Crystal; System; Theory; Remark; Shift in bulk-based ionization potential from the bare-slab value (averaged over both surfaces) [eV]
m-ZrO2 (110) slab in vacuum (P21/c, 8 cation layers); with 1 NH3 taken up on each face per 39 Å² cell; one-shot HSE06 on r²SCAN+rVV10 orbitals and geometries; "not checked against measurements; sensitive to the arrangement of H"; -1.21
unsupported 6-cation-layer Hf0.5Zr0.5O2 (001) slab cleaved from the antipolar Pbca phase; indexed on a 10.0 × 5.2 × 5.1 Å cell, Hf and Zr in alternate planes, with 2 H2O taken up on each face per 53 Å² cell; one-shot HSE06 on r²SCAN+rVV10 orbitals and geometries; "not checked against measurements; sensitive to the arrangement of H"; -0.85